Calculated properties

At the PET-MAD level, the (010) facet of V5WO12 (space group Cmmm) shows an adsorption energy of whole H2O by a learned potential, which relaxed the structures of -1.05 eV.

According to PET-MAD, the (001) surface of MnFe6Co4Al (space group Pmm2) has an adsorption energy of whole H2O by a learned potential, which relaxed the structures of -0.87 eV.